Crystal; Symmetry; Case; Functional; Remark; (0/+) thermodynamic transition level above the valence band edge [eV]; (0/+) thermodynamic transition level below the conduction band edge [eV]
GaAl7N8; #8; Er-for-Ga substitution (Er_{Ga}); r²SCAN with HSE06 band edges; 4f levels left out; 0.41; 4.81